Simulation summary

* TaNbMoSi6 (P2221), P2221 order with 100% unlike pairs: LAK near-Fermi-level density of states (DOS, window half-width ≈ 0.4 eV) 0.288 states/eV per atom
* Ir2Hg2O7 (Fd-3m): PW91 (remark: doubtful: the average over energy may be far from the value at the Fermi level itself, and can even change the other way) near-Fermi-level density of states (DOS, window half-width ≈ 0.4 eV) 0.581 states/eV per atom
* HfZr$_2$TaN$_4$ (P3m1): LDA near-Fermi-level density of states (DOS, window half-width ≈ 0.4 eV) 0.327 states/eV per atom
* orthorhombic AgCuAs₂S₂ (Pmn2₁), ε_biax = +1% in the (001) plane, all other strains zero: PBE+D3(BJ) near-Fermi-level density of states (DOS, window half-width ≈ 0.4 eV) 0.098 states/eV per atom